LDA+SOC predicts that GePtZr (space group P-6m2) (remark: doubtful: it includes the strain energy of another functional's geometry) has a formation energy of -0.97 eV/atom. AM05 predicts that Li2BaCaSb2 (space group P-3m1) has a formation energy of -0.94 eV/atom. r²SCAN predicts that As3CdFeSbSn2 (space group Cm) (remark: not the ground state) has a net magnetic moment of 0.49 μB/atom. PET-MAD-S 1.6 (machine-learned potential) gives Ca2CuO3 (space group Immm) (+1% uniaxial strain along [001]) an energy relative to the unstrained cell of 0.791 meV/atom and a uniaxial stress, positive in tension of 2.031 GPa. MACE-MPA-0 (machine-learned potential) predicts that Tl3ClBr2 (space group P-3m1) has a formation energy of -1.05 eV/atom. PBEsol predicts that MoPdZn2 (space group P4/mmm) has a phonon-limited resistivity at 300 K of 14.9 μΩ cm. PBEsol predicts that Cl3Cs2Tl (space group Immm) has a calculated smallest direct gap of 4.015 eV. MACE-MPA-0 (machine-learned potential) predicts that RbCd2BO3Cl2 (space group R32) has a volume of 26.3 Å³/atom. vdW-DF-C09 predicts that Mg2ZnCdSe4 (space group I-4) (remark: without LO-TO splitting) has a highest zone-center phonon frequency of 310 cm-1. PBEsol predicts that NbW3 (space group Immm) (remark: without LO-TO splitting) has a highest zone-center phonon frequency of 263 cm-1. optB88-vdW gives AuCuV6 (space group Pm-3) (remark: doubtful) a density of states within about 0.2 eV of the Fermi level of 1.578 states/eV per atom. r²SCAN+D3(BJ) predicts that InSbS3 (space group Cmc21) has a formation energy of -0.56 eV/atom.